Simulation summary

Heusler MnFe2Al (Fm-3m), Pb substituting for Al, 1 in 8 by HSEsol (remark: not the ground state) => density of electronic states g(E) within roughly 0.4 eV on either side of the Fermi level 0.403 states/eV per atom, spin polarization near the Fermi level -34.07 %, total spin moment per cell 64.73 μB, maximum site-projected spin moment 3.139 μB
La4Ag6CuNi (Fmm2, #42) by GGA-PBEsol => density of electronic states g(E) within roughly 0.4 eV on either side of the Fermi level 0.725 states/eV per atom, largest normal-mode wavenumber at the simulation cell's Brillouin-zone center 175.2 cm⁻¹
BaAuP (P63/mmc), Sn substituting for P, 5.56% Sn by r2SCAN+SOC => density of electronic states g(E) within roughly 0.4 eV on either side of the Fermi level 0.145 states/eV per atom
La2Pt4CuSi3 (C222, #21), Zn at the Pt position (site 1 of 3), 1-in-12 replacement by r2SCAN+rVV10 => density of electronic states g(E) within roughly 0.4 eV on either side of the Fermi level 0.441 states/eV per atom
Hf4CN3 (P4/mmm, #123), neutral N-on-C antisite defect, 32 atoms/cell by r2SCAN meta-GGA => density of electronic states g(E) within roughly 0.4 eV on either side of the Fermi level 0.260 states/eV per atom
La5InTe4 (I4/m, #87), neutral In self-interstitial, 30 atoms/cell by GGA-PBEsol => density of electronic states g(E) within roughly 0.4 eV on either side of the Fermi level 0.589 states/eV per atom
Pd5Cu5B2 (F-43m, #216), O at the B position, 1-in-4 replacement by HISS => density of electronic states g(E) within roughly 0.4 eV on either side of the Fermi level 0.216 states/eV per atom
Pt4CuAl3 (C2/m, #12) by r2SCAN+SOC => density of electronic states g(E) within roughly 0.4 eV on either side of the Fermi level 0.228 states/eV per atom
Mg4Au2Zn (R-3m, #166), Al at the Zn position, 1-in-7 replacement by HSE06 hybrid DFT => density of electronic states g(E) within roughly 0.4 eV on either side of the Fermi level 0.251 states/eV per atom
Hf3Ti2C2N3 (R-3m, #166), neutral Ti-on-Hf antisite defect (next to 6 N), 40 atoms/cell by GAM => density of electronic states g(E) within roughly 0.4 eV on either side of the Fermi level 0.319 states/eV per atom
Pd5ZnSe (P4/mmm, #123), S at the Se position, 1-in-4 replacement by HSE06 hybrid DFT => density of electronic states g(E) within roughly 0.4 eV on either side of the Fermi level 0.211 states/eV per atom
Ba3Pt7B2 (C2/m, #12), C at the B position, 1-in-6 replacement by vdW-DF2 => density of electronic states g(E) within roughly 0.4 eV on either side of the Fermi level 0.324 states/eV per atom
Sc4Au3In (R-3m, #166) by r2SCAN+SOC => density of electronic states g(E) within roughly 0.4 eV on either side of the Fermi level 0.710 states/eV per atom
HfZr4TiN6 (Pm, #6) by HSE06 hybrid DFT => density of electronic states g(E) within roughly 0.4 eV on either side of the Fermi level 0.294 states/eV per atom
TaTiPtAl3 (P6_3mc, #186) by HSE06 hybrid DFT => density of electronic states g(E) within roughly 0.4 eV on either side of the Fermi level 0.496 states/eV per atom
ZrPdIn5 (P4/mmm), neutral In interstitial, 28-atom cell by AM05 => density of electronic states g(E) within roughly 0.4 eV on either side of the Fermi level 0.500 states/eV per atom
Ta3Mo5C4N4 (Cm, #8) by GGA-PBEsol => density of electronic states g(E) within roughly 0.4 eV on either side of the Fermi level 0.308 states/eV per atom
Ba5Ag3 (P6_3/mcm, #193), Ca at the Ba position (14-fold site), 1-in-20 replacement by AM05 => density of electronic states g(E) within roughly 0.4 eV on either side of the Fermi level 0.871 states/eV per atom
La2CoGe2 (C2/m, #12), Y at the La position (11-fold site), 1-in-12 replacement by r2SCAN+SOC => density of electronic states g(E) within roughly 0.4 eV on either side of the Fermi level 0.736 states/eV per atom
CaMg4Sn3 (P4/mmm, #123) by HSE06 hybrid DFT => density of electronic states g(E) within roughly 0.4 eV on either side of the Fermi level 0.162 states/eV per atom
Pd4Ni2Ge2Si (Amm2, #38), Au at the Pd position (site 1 of 3), 1-in-16 replacement by GGA-PBEsol => density of electronic states g(E) within roughly 0.4 eV on either side of the Fermi level 0.240 states/eV per atom
ZrPdAl5 (P4/mmm, #123) by HSE03 => density of electronic states g(E) within roughly 0.4 eV on either side of the Fermi level 0.336 states/eV per atom
Ba2LaRu6Sb6 (Fmmm, #69) by r2SCAN meta-GGA => density of electronic states g(E) within roughly 0.4 eV on either side of the Fermi level 0.453 states/eV per atom, ΔH_mix relative to BaRu2Sb2 (I4/mmm) and LaRu2Sb2 (I4/mmm) 22.27 meV per atom
Pd6AuSn (P-6m2, #187) by r2SCAN meta-GGA => density of electronic states g(E) within roughly 0.4 eV on either side of the Fermi level 0.894 states/eV per atom
CaRu2P2 (I4/mmm), neutral Ru vacancy, 25-atom cell by r2SCAN+rVV10 => density of electronic states g(E) within roughly 0.4 eV on either side of the Fermi level 0.344 states/eV per atom
ordered Zr0.25Ti0.75Fe (P4/mmm, #123), neutral H interstitial defect, 32 atoms/cell by GGA-PBEsol => density of electronic states g(E) within roughly 0.4 eV on either side of the Fermi level 0.608 states/eV per atom, spin polarization near the Fermi level 4.55 %, total spin moment per cell 0.624 μB, maximum site-projected spin moment 0.244 μB
Ti3Cu4Al (Pmm2) by r2SCAN+rVV10 => density of electronic states g(E) within roughly 0.4 eV on either side of the Fermi level 0.626 states/eV per atom
Zr4GaPN2 (P-6m2, #187), C at the N position, 1-in-8 replacement by HSE06 hybrid DFT => density of electronic states g(E) within roughly 0.4 eV on either side of the Fermi level 0.218 states/eV per atom
Ti6MoFe (Fmmm, #69) by r2SCAN meta-GGA => density of electronic states g(E) within roughly 0.4 eV on either side of the Fermi level 1.296 states/eV per atom
Ba3Ga4Si2 (C2/m, #12), Cu at the Si position, 1-in-6 replacement by HSE06 hybrid DFT => density of electronic states g(E) within roughly 0.4 eV on either side of the Fermi level 0.405 states/eV per atom
TaCu3Zn2 (P4/mmm, #123) by mBEEF => density of electronic states g(E) within roughly 0.4 eV on either side of the Fermi level 0.400 states/eV per atom
Cu3Ag (C2/m, #12) by r2SCAN meta-GGA (remark: doubtful: the k-mesh, or the interpolation on it, may be too coarse) => density of electronic states g(E) within roughly 0.4 eV on either side of the Fermi level 0.291 states/eV per atom